First-principles data

At the r²SCAN level, CaSn3Se4 in Cmmm (remark: without LO-TO splitting) shows a highest phonon wavenumber at q = 0 (without LO–TO splitting) of 190 1/cm.